CVMo [P3m1] by r²SCAN => calculated E_g 0.0 eV; vs lab value: CVMo (hexagonal): band gap 0 eV (a metal, no gap)